DFT results

formula	symmetry	system	theory	remark	result
Ge₂Sn₄Se₅Te	No. 156	under biaxial strain of -1.5% in the (112̄0) plane, other dimensions fixed	DFT-PBEsol	-	wavenumber of the lowest-lying optical phonon at the Brillouin zone centre (negative if imaginary) 29.76 cm-1
Ta3CN2	Cm	-	DFT-HSE06	-	density of electronic states g(E) within roughly 0.2 eV on either side of the Fermi level 0.397 states/eV per atom
TaSi₂	No. 70	shear strain of +4.5% between the [100] and [001] directions	optPBE-vdW	-	density of electronic states g(E) within roughly 0.2 eV on either side of the Fermi level 0.267 states/eV per atom; ΔE vs. the undeformed cell 12.59 meV/atom; shear stress 5.863 GPa
TiSi2C3	P3m1	-	DFT-PBEsol	doubtful	electron band mass 1.00 m0